Simulation summary

amorphous form of Ga2O3, Ga atom (bonded to 6 O; 3.80 Å from the defect) at an O vacancy holding one H (charge +1; as H on metal; the missing O was bonded to 3 Ga; nearest metals Ga at 2.0 Å, Ga at 2.0 Å, Ga at 2.2 Å, Ga at 3.1 Å and Ga at 3.3 Å)
functional: DFT (r2SCAN)
remark: not checked against measurements; a learned potential made the glass; without the cell's charged background, about 0.2 eV higher per unit of positive charge; with the core hole its sign may differ
Ga 1s XPS binding energy shift (initial-state approximation) referenced to the mean of all Ga sites in the defect-free film: -0.27 eV
Ga 1s binding energy shift in the initial-state approximation, relative to the same atom without the defect: 0.07 eV

a-InGaO (In:Ga = 1:5), Ga atom (bonded to 5 O; 3.60 Å from the defect) at an O vacancy holding one H (charge -1; as H on metal; the missing O was bonded to 3 Ga; nearest metals Ga at 1.6 Å, Ga at 1.8 Å, Ga at 2.5 Å, Ga at 3.4 Å and Ga at 3.6 Å)
functional: DFT (r2SCAN)
remark: not checked against measurements; a learned potential made the glass; metals trap two of the electrons, and in HSE06 such forms are almost never as stable as charge +1; without the cell's charged background, about 0.2 eV higher per unit of positive charge; with the core hole its sign may differ
Ga 1s XPS binding energy shift (initial-state approximation) referenced to the mean of all Ga sites in the defect-free film: 0.03 eV
Ga 1s binding energy shift in the initial-state approximation, relative to the same atom without the defect: -0.21 eV

a-GaZnO (Ga:Zn = 2:1), Ga atom (neighbours O at 1.82, 1.83, 1.88 and 1.89 Å; nearest metal Zn at 2.85 Å; 3.8 Å from the defect) at interstitial H (charge +1; as a hydroxyl; nearest metals Ga at 2.3 Å, Zn at 2.6 Å, Zn at 2.6 Å, Ga at 3.0 Å and Zn at 3.3 Å)
functional: DFT (r2SCAN)
remark: not checked against measurements; a learned potential made the glass; without the cell's charged background, about 0.2 eV higher per unit of positive charge; with the core hole its sign may differ
Ga 1s XPS binding energy shift (initial-state approximation) referenced to the mean of all Ga sites in the defect-free film: 0.31 eV
Ga 1s binding energy shift in the initial-state approximation, relative to the same atom without the defect: 0.30 eV

a-GaZnO (Ga:Zn = 5:1), Ga atom (bonded to 5 O; to 4 O without the defect; 2.49 Å from the defect) at interstitial H (charge -1; as a hydroxyl; nearest metals Ga at 2.4 Å, Ga at 2.5 Å, Zn at 2.8 Å, Ga at 2.9 Å and Ga at 3.0 Å)
functional: DFT (r2SCAN)
remark: not checked against measurements; a learned potential made the glass; metals trap two of the electrons; includes a lasting rearrangement of the glass; without the cell's charged background, about 0.2 eV higher per unit of positive charge; with the core hole its sign may differ
Ga 1s XPS binding energy shift (initial-state approximation) referenced to the mean of all Ga sites in the defect-free film: -0.08 eV
Ga 1s binding energy shift in the initial-state approximation, relative to the same atom without the defect: -0.14 eV